Compound & Space group & System & Method & Change in total magnetization of the cell upon insertion of one He atom [μ_B] \\
\hline
Ni2RhGe3 & Cmmm & interstitial He & DFT-r2SCAN & 0.00 \\